Calculated properties

Formula	Symmetry	System	Functional	Mean NN distance [Å]	Minimum first-shell distance around O [Å]	Largest O–ligand distance in the first coordination shell [Å]
SnHfSiO6	P2	+3% uniaxial strain along [010], other dimensions held	DFT-LDA	1.759	1.626	1.930